First-principles data

| compound | system | method | remark | result |
|---|---|---|---|---|
| I2 adsorbed on Si-terminated NiSi2(111) | - | rev-vdW-DF2 | this method missed its lab check | adsorption energy, with more negative values meaning stronger binding -0.95 eV; formation energy w.r.t. HI(g) + H2(g) -0.94 eV |
| N2O adsorbed on β-Si3N4(0001) with 6.0 OH and 6.0 NH per nm² | coverage 0.67 per nm², intact | RPBE-D3//r2SCAN+rVV10 | not checked against measurements; the surface is metastable, as it has a lower form | Ead (negative values indicate attraction to the surface) -0.23 eV |
| Zr(NMe2)4 adsorbed on hydroxylated wurtzite ZnO(10-10), with 3.0 terminal OH, 3.0 bridging OH and 3.0 H2O per nm² | 0.75 intact molecules per nm² | r2SCAN+rVV10 | not checked against measurements; the gap nearly closes, so it's sensitive to the cell and method; at best metastable, as a reacted form is lower in r2SCAN+rVV10; a bond of the surface opens | Ead (negative values indicate attraction to the surface) -1.49 eV |
| PH3 adsorbed on Si(100)-(2×1), with one OH and one H on each dimer, and every OH on the same side of the row | coverage 0.85 per nm², intact | RPA@PBEsol//r2SCAN+rVV10 | not checked against measurements | Ead (negative values indicate attraction to the surface) -0.24 eV |